First-principles data

PET-OMat-S (machine-learned potential) gives Sr<sub>2</sub>Ag (No. 58) (pressure: 1 GPa) a V/N of 41.7 Å³ per atom.
r²SCAN-L predicts that 1T-TiTe<sub>2</sub> (shear strain of +4.5% between the [1-100] and [0001] directions) has a D(E) averaged from about 0.2 eV below to about 0.2 eV above E<sub>F</sub> of 0.461 states/eV per atom and an average v<sub>F</sub> of 3.678 10⁵ m/s.
PET-OMat-S (machine-learned potential) gives VCoSi (F-43m) (+2.4% biaxial strain in the (001) plane) a frequency of the lowest Γ-point optical mode (negative values denote imaginary frequencies) of 271.1 cm⁻¹, an average κ<sub>L</sub> at room temperature of 37.75 W/(m K), a lattice contribution to the thermal conductivity normal to the c axis at room temperature of 36.41 W/(m K), a κ<sub>L</sub> along the c axis at room temperature of 40.42 W/(m K) and a lattice thermal conductivity (κ<sub>xx</sub> + κ<sub>yy</sub> + κ<sub>zz</sub>)/3 at room temperature with one isotope per element of 38.21 W/(m K).
LDA predicts that Nb<sub>3</sub>Fe<sub>3</sub>Ni<sub>3</sub>In<sub>2</sub>Ga (No. 44) has a total magnetic moment per atom of 0.34 Bohr magnetons per atom.
PET-OMAD-S (machine-learned potential) gives Al2AsSb (P-4m2) (-1.2% biaxial strain in the (001) plane) a total energy per atom referenced to zero strain of 1.999 meV atom⁻¹ and an average of the two in-plane principal stresses (tension taken as positive) of -1.023 GPa.
HSE06 predicts that Mn<sub>4</sub>STe<sub>3</sub> (No. 160) (fixed Zn<sub>4</sub>STe<sub>3</sub> cell) has a max. atomic spin moment m<sub>s</sub> of 4.595 μ_B.
r²SCAN+D3(BJ)-ATM predicts that Mg2Hf2GeO8 (C2) has a ΔE<sub>f</sub> of -2.96 eV atom⁻¹.
LC-ωPBE gives B4CO4 (I-4) (at 2.5 GPa) a calculated band gap of 12.62 eV.
MS-PBEl predicts that Zr<sub>2</sub>MoPd (No. 123) has a V/N of 18.5 Å³ per atom.
HSE06 predicts that TiSnO<sub>4</sub> (No. 119) has a calculated band gap of 3.93 eV.
HSE06 predicts that Hf<sub>3</sub>AgCu<sub>2</sub> (No. 123) has a calculated band gap of 0.00 eV.
LDA predicts that CoNi<sub>2</sub>Cu (No. 123) has a total magnetic moment per atom of 0.66 Bohr magnetons per atom.
rVV10 predicts that α-As2Te3 (C2/m) (-2% biaxial strain in the (001) plane) has a total energy per atom referenced to zero strain of 4.602 meV atom⁻¹ and an average of the two in-plane principal stresses (tension taken as positive) of -1.262 GPa.
optPBE-vdW predicts that Al<sub>2</sub>Te<sub>2</sub>BrI (No. 8) has a ΔE<sub>f</sub> of -0.84 eV atom⁻¹.
HSE06 predicts that W3Mo (Cmmm) has a ΔE<sub>f</sub> of 0.00 eV atom⁻¹.
HSE12s predicts that Y<sub>2</sub>MgAl (No. 123) has a Debye temperature from elastic wave velocities of 351.7 K.